First-principles data

In-Zn-O in the amorphous phase (In:Zn at. ratio 1:5), O atom (bonded to 1 In and 3 Zn; 2.65 Å from the defect) at an O vacancy holding one H (charge -1; as H on metal; the missing O was bonded to 1 In and 3 Zn; nearest metals Zn at 1.6 Å, Zn at 1.9 Å, In at 2.1 Å, Zn at 2.5 Å and Zn at 3.1 Å)
functional: r²SCAN
remark: such values missed their lab check; a learned potential made the glass; it may ionize in a larger cell; metals trap two of the electrons, and in HSE06 such forms are almost never as stable as charge +1
¹⁷O quadrupole coupling C_Q (eQV_zz/h): -2.73 MHz
electric field gradient asymmetry parameter: 0.39

the reaction ScBr3* + H* → ScBr2* + HBr* on Al/Sc-terminated Al3Sc(111) precovered with 10.3 H per nm², 1.16 nm² cell
functional: optB88-vdW//rev-vdW-DF2
remark: the same calculation in rev-vdW-DF2 missed its lab check on clean surfaces' barriers; the layer rearranges into a higher form than its reference, and a lower one may exist; the path's real top is probably higher; only an estimate, as no saddle converged
Ea relative to separately adsorbed reactants: 2.49 eV

bare amorphous HfO2, surface Hf atom (bonded to 5 O, and to O of the adsorbate; 1.7 Å below the adsorbate-free surface's top heavy atom) beside intact adsorbed MeOH, coverage 0.84 per nm²
functional: HSE06 ΔSCF on r2SCAN+rVV10 geometries
remark: its lab check passed, but had no case like this; one small patch, and a learned potential made the glass; at best metastable, as a reacted form is lower; less sure for a transition metal in a compound
Hf 4f7/2 chemical shift referenced to the substrate's own Hf 4f7/2 line: 0.58 eV

clean InP(110), reaction Mg(C5H5)2(g) → MgC5H5* + C5H5* (dissociative adsorption; MgC5H5 goes to the In atom and C5H5 to the P atom) at two top atoms that face each other across a trough (bare In and bare P), 1.47 nm² cell
functional: transition-state theory on ωB97M-V//r2SCAN+rVV10
remark: r2SCAN+rVV10 missed its lab check on barriers; a lower path may exist
log10 of the rate constant in s⁻¹ from an intermediate at 400 °C: -1.1
log10 of the rate constant in s⁻¹ from an intermediate at 550 °C: 1.3
log10 of the rate constant in s⁻¹ from an intermediate at 700 °C: 2.9